{"formula": "La2RhPtZn4", "sg": "Amm2", "case": "neutral Pt vacancy, 32-atom cell", "xc": "vdW-DF2", "density of states N(E) averaged over approximately EF ± 0.4 eV [states/eV per atom]": 0.504}
{"formula": "rhombohedral Ba-Pb compound BaPb3", "sg": "R-3m", "xc": "PBEsol", "density of states N(E) averaged over approximately EF ± 0.4 eV [states/eV per atom]": 0.490}
{"formula": "trigonal magnesium iridium zinc silicide (Mg3Ir2ZnSi2)", "sg": "P3m1", "case": "neutral magnesium-on-iridium antisite (site 2 of 2), calculated in a cell of 32 atoms", "xc": "optB86b-vdW", "density of states N(E) averaged over approximately EF ± 0.4 eV [states/eV per atom]": 0.207}
{"formula": "trigonal silver titanium hafnium sulfide (Ag2Ti2HfS6)", "sg": "P-31m", "xc": "r2SCAN", "density of states N(E) averaged over approximately EF ± 0.4 eV [states/eV per atom]": 0.568}
{"formula": "Cu3Pd3In2SnSb", "sg": "Pm", "xc": "OFR2", "density of states N(E) averaged over approximately EF ± 0.4 eV [states/eV per atom]": 0.312}
{"formula": "orthorhombic nickel platinum germanide (NiPt3Ge2)", "sg": "Pmc21", "xc": "HSE06", "density of states N(E) averaged over approximately EF ± 0.4 eV [states/eV per atom]": 0.227}
{"formula": "tetragonal La4GeAs2", "sg": "I-42d", "xc": "HSE06", "density of states N(E) averaged over approximately EF ± 0.4 eV [states/eV per atom]": 0.726}
{"formula": "monoclinic Ti2Mo6CN3", "sg": "C2", "xc": "HISS", "density of states N(E) averaged over approximately EF ± 0.4 eV [states/eV per atom]": 0.333}
{"formula": "Ti3Pt2Ga", "sg": "P4/mmm", "xc": "PBEsol", "density of states N(E) averaged over approximately EF ± 0.4 eV [states/eV per atom]": 0.908}
{"formula": "cubic Hf-Pt-Sn compound Hf6PtSn", "sg": "Pm-3", "case": "neutral missing platinum atom, calculated in a cell of 32 atoms", "xc": "SCAN+rVV10", "density of states N(E) averaged over approximately EF ± 0.4 eV [states/eV per atom]": 0.910}
{"formula": "orthorhombic gold zinc germanide (Au4ZnGe)", "sg": "Fddd", "xc": "optPBE-vdW", "density of states N(E) averaged over approximately EF ± 0.4 eV [states/eV per atom]": 0.366}
{"formula": "Pd3Te3Se", "sg": "Cm", "xc": "r2SCAN+D3(BJ)", "density of states N(E) averaged over approximately EF ± 0.4 eV [states/eV per atom]": 0.406, "Pd3Te4–Pd3Se4 mixing energy (R-3m endmembers as reference) [meV per atom]": 4.284}
{"formula": "monoclinic tin mercury selenide (Sn5HgSe6)", "sg": "C2/m", "case": "neutral missing selenium atom (site 1 of 2), calculated in a cell of 36 atoms", "xc": "r2SCAN", "density of states N(E) averaged over approximately EF ± 0.4 eV [states/eV per atom]": 0.183}
{"formula": "Ca2AgCu3Sn4", "sg": "P-4m2", "xc": "HISS", "density of states N(E) averaged over approximately EF ± 0.4 eV [states/eV per atom]": 0.312}
{"formula": "LaZrTe3", "sg": "C2/m", "case": "neutral Zr vacancy, 30-atom cell", "xc": "PBEsol", "density of states N(E) averaged over approximately EF ± 0.4 eV [states/eV per atom]": 0.402}
{"formula": "hexagonal Mg-Ga compound Mg2Ga", "sg": "P-62m", "xc": "TM", "density of states N(E) averaged over approximately EF ± 0.4 eV [states/eV per atom]": 0.335}